Simulation summary

DFT (PBEsol) run on Ni4S [I-42m], at the lattice parameters of Pd4S finished: average nearest-neighbor distance = 2.221 Å, average Ni-site bond length (2 nearest neighbors) = 2.345 Å
DFT (PBEsol) run on AuPbSeF [P4/nmm], on the lattice of AgPbSeF finished: average nearest-neighbor distance = 2.666 Å, average Au-site bond length (8 nearest neighbors) = 2.839 Å
r2SCAN meta-GGA run on Na2InBiCl6 [R3], at the lattice parameters of Na2InBiBr6 finished: average nearest-neighbor distance = 2.832 Å, average Cl-site bond length (4 nearest neighbors) = 3.022 Å
r2SCAN meta-GGA run on MnFe6Ge [P-6m2], +3.6% axial strain along [11-20] at fixed cross-section finished: average nearest-neighbor distance = 2.517 Å, minimum distance from Mn to its nearest neighbors = 2.587 Å, maximum first-shell bond length around manganese = 2.946 Å
DFT (PBEsol) run on full-Heusler MnCo2Sn, +1.5% biaxial strain in (111), no Poisson relaxation finished: average nearest-neighbor distance = 2.551 Å, minimum distance from Co to its nearest neighbors = 2.548 Å, maximum first-shell bond length around cobalt = 2.591 Å
rVV10 run on C6H14P4O4Te2 [P-1], +2.4% biaxial strain in (001), no Poisson relaxation finished: average nearest-neighbor distance = 1.371 Å, minimum distance from Te to its nearest neighbors = 2.051 Å, maximum first-shell bond length around tellurium = 2.051 Å
DFT (PBEsol) run on CsNpCuS3 [Cmcm], +3% axial strain along [010] at fixed cross-section finished: average nearest-neighbor distance = 2.560 Å, minimum distance from S to its nearest neighbors = 2.276 Å, maximum first-shell bond length around sulfur = 2.649 Å
HSE06 hybrid DFT run on MgBe3Ge4P8 [C2], -2.25% biaxial strain in the (001) plane, other dimensions held finished: average nearest-neighbor distance = 2.191 Å, minimum distance from P to its nearest neighbors = 2.108 Å, maximum first-shell bond length around phosphorus = 2.394 Å
r2SCAN meta-GGA run on Ru7Pt [Fmm2], +2% axial strain along [010] at fixed cross-section finished: average nearest-neighbor distance = 2.678 Å, minimum distance from Ru to its nearest neighbors = 2.670 Å, maximum first-shell bond length around ruthenium = 2.735 Å
r2SCAN meta-GGA run on Li2CuPS4 [Pc], at the lattice parameters of Li2CuSbS4 finished: average nearest-neighbor distance = 2.223 Å, average P-site bond length (4 nearest neighbors) = 2.082 Å
r2SCAN meta-GGA run on CuNbO3 [R-3], on the lattice of MnNbO3 finished: average nearest-neighbor distance = 1.949 Å, average Cu-site bond length (6 nearest neighbors) = 2.265 Å
r2SCAN meta-GGA run on ScAu4As2 [P42/mnm], at the lattice parameters of ScCu4As2 finished: average nearest-neighbor distance = 2.456 Å, average Au-site bond length (9 nearest neighbors) = 2.601 Å
r2SCAN meta-GGA run on SrHg2InBi [C2/m], +2% biaxial strain in (010), no Poisson relaxation finished: average nearest-neighbor distance = 3.022 Å, minimum distance from Sr to its nearest neighbors = 3.386 Å, maximum first-shell bond length around strontium = 3.983 Å
HSE06 hybrid DFT run on RbAgF6 [R-3] (remark: doubtful: two programs disagree under PBEsol) finished: average nearest-neighbor distance = 2.026 Å, average Ag-site bond length (6 nearest neighbors) = 1.881 Å
r2SCAN meta-GGA run on Nb2NiSb [P21/m], at the lattice parameters of Nb2NiAs finished: average nearest-neighbor distance = 2.437 Å, average Sb-site bond length (2 nearest neighbors) = 2.376 Å
r2SCAN meta-GGA run on Sc5C [R-3m], [11-20]–[1-100] shear strain: +1.5% finished: average nearest-neighbor distance = 2.772 Å, minimum distance from C to its nearest neighbors = 2.271 Å, maximum first-shell bond length around carbon = 2.286 Å